DFT (r2SCAN) predicts that ordered GeSe₀.₅Te₀.₅ (Cm) (Cm ordered phase, 50% dissimilar pairs) has an energy relative to the Cm order with 39% unlike pairs of -7.171 meV/atom.
Stillinger-Weber (force field) gives CdHgTe2 (Cm) (Cm order with 56% unlike pairs) an energy relative to the Cm order with 39% unlike pairs of -0.004 meV/atom.